{"formula": "Ru2AlSi", "sg": "P4/mmm", "xc": "r²SCAN", "lattice constant a [Å]": 2.934, "lattice constant c [Å]": 5.909}
{"formula": "Fr2ScInBr6", "sg": "Fm-3m", "case": "Zn substituting for In, 1 in 4", "xc": "r²SCAN", "lattice constant a [Å]": 11.47, "mean distance from the doped site to its 6 nearest neighbours [Å]": 3.004, "change in volume per atom [%]": -2.891}
{"formula": "Pd₇Cu₂", "sg": "P-31m", "xc": "r²SCAN", "lattice constant a [Å]": 4.722, "lattice constant c [Å]": 6.642}
{"formula": "In3GaAl2P6", "sg": "Cm", "xc": "r²SCAN", "lattice constant a [Å]": 17.55, "lattice constant b [Å]": 4.014, "lattice constant c [Å]": 8.036}